Calculated properties

La3TaS7 (P6_3) by r2SCAN -> formation energy per atom -2.0 eV/atom
Zr5CuSn3 (P6_3/mcm) by r2SCAN -> volume 21 A^3/atom
CeGeAsO6 (P312) by r2SCAN -> bulk modulus B 169 GPa
Rh (Cm) by PBEsol -> magnetic moment 0.0 μ_B/atom